Calculated properties

| Formula | Space group | Theory | Shear modulus [GPa] | Young's modulus [GPa] |
|---|---|---|---|---|
| Mg₂AuGa | Fm-3m, no. 225 | DFT-r2SCAN | 19 | 52 |
| zinc-blende BeS | F-43m, no. 216 | r2SCAN+rVV10 | 70 | 170 |
| TaNiAl | Amm2, no. 38 | DFT-r2SCAN | 115 | 287 |
| Pd12PbBi3 | Pmm2 | DFT-r2SCAN | 31 | 86 |
| Y₂Sc₄O₉ | P-3c1, no. 165 | DFT-r2SCAN | 77 | 202 |
| Fe₃Al₄ | I4/mmm, no. 139 | DFT-r2SCAN | 93 | 228 |
| NaCa2Si3O8(OH) | P-1 | DFT-r2SCAN | 50 | 127 |
| rhombohedral K2Sn2O3 | R-3m | r2SCAN+rVV10 | 26 | 63 |